Simulation summary

## SnGeSiO₆ (Cc)
SevenNet-0 (machine-learned potential) results
lowest zone-centre optic mode frequency (negative when imaginary): 83.94 1/cm

## L10 NiFe (P4/mmm), +5.4% shear strain between [110] and [001]
DFT (PBEsol) results
lowest zone-centre optic mode frequency (negative when imaginary): 201.1 1/cm

## HgCdSTe (P3m1), +1.5% uniaxial strain along [11-20]
Stillinger-Weber (force field) results
lowest zone-centre optic mode frequency (negative when imaginary): 59.75 1/cm

## CuAu-I-type GaAs₀.₅Sb₀.₅, ε_biax = +1% in the (001) plane
PBE+D3(BJ) results
lowest zone-centre optic mode frequency (negative when imaginary): 56.10 1/cm